DFT results

PdCu5Zn6 (P-3m1) was studied in r2SCAN meta-GGA, where its ΔEf equals -0.18 eV atom⁻¹.
orthorhombic BeHf2B3 (#69) was studied in r2SCAN meta-GGA, where its ΔEf equals -0.88 eV atom⁻¹.
Rb2AgI (P4/mmm) was studied in r2SCAN+rVV10, where its ΔEf equals -0.70 eV atom⁻¹.
tetragonal AlTlGe2O6 (#88) was studied in r2SCAN meta-GGA, where its ΔEf equals -2.05 eV atom⁻¹.
ScTi5N6 (C2/m) was studied in r2SCAN meta-GGA, where its ΔEf equals -1.98 eV atom⁻¹.
orthorhombic SnTiHfO6 (#33) was studied in r2SCAN meta-GGA, where its ΔEf equals -2.99 eV atom⁻¹.
Within r2SCAN meta-GGA, CsVW2N6 (I41/a) is found to have a ΔEf of -0.63 eV atom⁻¹.
Within r2SCAN meta-GGA, W3Ni3B2 (P-62m) is found to have a ΔEf of -0.15 eV atom⁻¹.
Within r2SCAN meta-GGA, tetragonal Mo2Fe2LaSr3O12 (#81) is found to have a ΔEf of -2.65 eV atom⁻¹.
Within r2SCAN meta-GGA, tetragonal YCaH4 (#123) is found to have a ΔEf of -0.70 eV atom⁻¹.
orthorhombic AgNa2PO4 (#31) was studied in HSE06 hybrid DFT, where its ΔEf equals -1.90 eV atom⁻¹.
Within r2SCAN meta-GGA, tetragonal Ir7Si (#123) is found to have a ΔEf of -0.06 eV atom⁻¹.